Calculated properties

crystal & space group & system & functional & remark & result \\
\hline
Zn$_{2}$HgMg$_{2}$Se$_{5}$ & No. 119 & - & r2SCAN+SOC & - & harmonic mean of the directional hole effective masses 0.385 mₑ \\
Sn$_{2}$O$_{3}$ (tin sesquioxide) & No. 148 & free-standing 2D crystal, 2L & r²SCAN & - & harmonic mean of the directional hole effective masses 2.617 mₑ \\
Na$_{2}$BeSiSe$_{4}$ & No. 82 & - & r²SCAN & - & harmonic mean of the directional hole effective masses 0.550 mₑ \\
GaAlSb$_{2}$O$_{8}$ & No. 3 & - & r²SCAN & doubtful & harmonic mean of the directional hole effective masses 2.455 mₑ \\
TlMgCsCl$_{6}$ & No. 149 & - & r²SCAN & doubtful & harmonic mean of the directional hole effective masses 8.552 mₑ \\
Cd$_{3}$ZnMg$_{4}$S$_{8}$ & No. 1 & - & GGA-PBEsol & - & harmonic mean of the directional hole effective masses 0.650 mₑ; formation energy referenced to the Cm phases of MgCdS$_{2}$ and MgZnS$_{2}$ 1.645 meV per atom \\
BaSrSn2F12 & R-3m & - & r²SCAN & doubtful & harmonic mean of the directional hole effective masses 3.217 mₑ \\
AuCsClF$_{2}$ & No. 12 & - & GGA-PBEsol & doubtful & harmonic mean of the directional hole effective masses 3.678 mₑ \\
Hf2Ti2SnS10 & C2/m & - & SOGGA & - & harmonic mean of the directional hole effective masses 0.779 mₑ \\
Cs4Sb2O5 & Cm & - & r²SCAN & - & harmonic mean of the directional hole effective masses 1.981 mₑ \\
V$_{2}$Zn$_{2}$MgO$_{8}$ & No. 12 & - & HISS & - & harmonic mean of the directional hole effective masses 1.340 mₑ; Voigt–Reuss–Hill shear modulus 60.73 GPa; E$_{Hill}$ 158.6 GPa; frequency of the highest optical mode at Γ in the computed cell 936.7 cm-1; formation energy referenced to the R$\bar{3}$m phases of Mg$_{3}$V$_{2}$O$_{8}$ and Zn$_{3}$V$_{2}$O$_{8}$ -1.637 meV per atom; isotropic Poisson ratio (VRH) 0.306 \\
Sb$_{6}$S$_{4}$Te$_{5}$ & No. 12 & - & r2SCAN+D3(BJ) & - & harmonic mean of the directional hole effective masses 0.412 mₑ \\
CoAgCs$_{2}$I$_{6}$ & No. 164 & - & HSE & doubtful & harmonic mean of the directional hole effective masses 1.682 mₑ \\
Al$_{2}$Ag$_{3}$NaB$_{2}$S$_{8}$ & No. 5 & - & EV93 & - & harmonic mean of the directional hole effective masses 1.719 mₑ; median optical excitation energy 6.519 eV \\
SnTeS$_{4}$ & No. 12 & free-standing 2D crystal, 5L & rVV10 & doubtful & harmonic mean of the directional hole effective masses 0.595 mₑ \\
MoKCs$_{2}$Br$_{4}$Cl$_{2}$ & No. 139 & - & optPBE-vdW & doubtful & harmonic mean of the directional hole effective masses 2.926 mₑ \\
TaCu$_{2}$LiSe$_{4}$ & No. 111 & - & r²SCAN & doubtful & harmonic mean of the directional hole effective masses 0.721 mₑ \\
InSb$_{3}$Se$_{6}$ & No. 11 & - & GGA-PBEsol & doubtful & harmonic mean of the directional hole effective masses 0.641 mₑ \\
Zn$_{2}$HgMgSe$_{3}$S & No. 8 & - & GGA-PBEsol & - & harmonic mean of the directional hole effective masses 0.301 mₑ; Voigt–Reuss–Hill shear modulus 20.02 GPa; E$_{Hill}$ 53.83 GPa; frequency of the highest optical mode at Γ in the computed cell 349.4 cm-1; formation energy referenced to the Cm phases of MgHgZn$_{2}$Se$_{4}$ and MgHgZn$_{2}$S$_{4}$ -9.505 meV per atom; isotropic Poisson ratio (VRH) 0.344 \\
Mg$_{2}$HgCd$_{3}$O$_{6}$ & No. 1 & - & r²SCAN & - & harmonic mean of the directional hole effective masses 0.643 mₑ; formation energy referenced to the Cmc21 phases of Hg$_{2}$MgO$_{3}$ and Cd$_{2}$MgO$_{3}$ -1.202 meV per atom \\
NaTaBr6 & C2/m & - & HISS+SOC & doubtful & harmonic mean of the directional hole effective masses 1.728 mₑ \\
NiCo$_{2}$Rb$_{2}$S$_{4}$ & No. 69 & - & HSE12s & doubtful & harmonic mean of the directional hole effective masses 0.943 mₑ \\
GaAl$_{3}$Li$_{4}$Se$_{8}$ & No. 119 & - & MS-B86bl & doubtful & harmonic mean of the directional hole effective masses 1.072 mₑ \\
ZnCd$_{4}$SeTe$_{4}$ & No. 119 & - & GGA-PBEsol & - & harmonic mean of the directional hole effective masses 0.144 mₑ; Voigt–Reuss–Hill shear modulus 15.72 GPa; E$_{Hill}$ 42.22 GPa; C11 70.54 GPa; C12 25.84 GPa \\
ScF3 & Pm-3m & - & GLLB-SC & doubtful & harmonic mean of the directional hole effective masses 3.821 mₑ \\
Hf2ZrSn2S10 & Cm & - & r2SCAN+D3(BJ) & - & harmonic mean of the directional hole effective masses 0.836 mₑ \\
ScInS3 & P21/m & - & r2SCAN+D3(BJ) & - & harmonic mean of the directional hole effective masses 0.652 mₑ \\
In$_{2}$S$_{3}$ (indium sulphide) & No. 36 & - & rVV10 & doubtful & harmonic mean of the directional hole effective masses 0.797 mₑ \\
Mo$_{3}$S$_{3}$SeTe$_{2}$ & No. 8 & free-standing 2D crystal, 2L & vdW-DF3-opt1 & - & harmonic mean of the directional hole effective masses 2.649 mₑ \\
ZrTeS$_{4}$ & No. 10 & free-standing 2D crystal, 3L & r2SCAN+D3(BJ) & doubtful & harmonic mean of the directional hole effective masses 0.180 mₑ \\
GaY$_{3}$Se$_{6}$ & No. 36 & - & GGA-PBEsol & doubtful & harmonic mean of the directional hole effective masses 0.406 mₑ \\
Zr$_{2}$Hf$_{3}$S$_{2}$Se$_{8}$ & No. 8 & - & r2SCAN+rVV10 & - & harmonic mean of the directional hole effective masses 0.285 mₑ \\